TlBiTe2 (thallium bismuth telluride) [R-3m, #166] / DFT (PBEsol) / mean atomic volume 33.8 Å^3/atom